First-principles data

formula; case; functional; remark; result
H2 adsorbed on bare Co(0001); coverage 1.19 per nm², intact; r2SCAN+rVV10; "partly dissociated, with a bond stretched by over 18%; at best metastable, as a reacted form is lower in r2SCAN+rVV10"; "net atoms-in-molecules (Bader) charge on the adsorbate -0.08 e; change in work function on adsorption (ΔΦ) -0.30 eV; absolute Hirshfeld spin moment of the adsorbate 0.04 Bohr magnetons"
SiI4/anatase-TiO2(101), clean surface; molecularly adsorbed at 0.86 per nm²; r2SCAN+rVV10; at best metastable, as a reacted form is lower in r2SCAN+rVV10; "net atoms-in-molecules (Bader) charge on the adsorbate 0.38 e; adsorption-induced vacuum level shift 0.52 eV"
HCOO adsorbed on Mo(110) precovered with 2.3 (Cp) per nm²; 1.75 nm² cell; rev-vdW-DF2; -; "net QTAIM charge on the adsorbate -1.34 e; ΔΦ_ads 0.12 eV; top harmonic vibrational frequency of the adsorbed species 2957 cm^-1"
Ru(EtCp)2 adsorbed on bare W(110); molecularly adsorbed at 0.88 per nm²; r2SCAN+rVV10; partly dissociated, with a bond stretched by over 18%; "net atoms-in-molecules (Bader) charge on the adsorbate -1.74 e; change in work function on adsorption (ΔΦ) -1.71 eV"